Computed values

With r2SCAN ΔSCF, we obtain for an O atom (neighbours Ga at 1.89 Å (which has 4 O), In at 2.12 Å (3 O), In at 2.15 Å (5 O); 3.39 Å from the defect) at an O vacancy (charge 0; the missing O was bonded to 2 In and 2 Zn; nearest metals In at 1.5 Å, Zn at 2.3 Å, In at 2.3 Å, Zn at 3.3 Å and Ga at 3.4 Å) in low-density a-InGaZnO4 model with ρ = 5.24 g·cm⁻³ (remark: not checked against measurements; a learned potential made the glass) an O 1s XPS binding energy shift vs. the mean over O atoms in the defect-free film of -0.21 eV.

Calculations on Co(acac)3 on the hydroxylated α-Al2O3(0001) surface with 15.3 bridging OH per square nanometre (coverage 0.73 per nm², intact) with HSE06-D3//r2SCAN+rVV10 (remark: not checked against measurements) yield an adsorption energy (negative if bound) of -1.10 eV.